Simulation summary

r2SCAN+rVV10 gives the etch step (*O)SiF3 + CHF3(g) → *OCHF2 + SiF4(g) (CHF3 breaking the last Si-O back bond; once the site has reacted with 2 HF) on (101)-oriented α-cristobalite SiO2 with 4.9 single surface silanol groups per square nanometer (A_cell = 1.63 nm²) a d(O–C) of the new bond in the product of 1.35 Å.